First-principles data

* trigonal intermetallic RbLiCd$_2$Bi$_2$ (space group P$\bar{3}$m1, trigonal), temperature: 300, doping: 20: scattering in proportion to the density of states in r2SCAN with spin-orbit coupling n-type Seebeck coefficient S (n = 10²⁰ cm⁻³, T = 300 K, scattering rate ∝ DOS) -6 uV/K, Seebeck coefficient at 300 K and a hole concentration of 10²⁰ cm⁻³ (scattering rate proportional to the DOS) 82 uV/K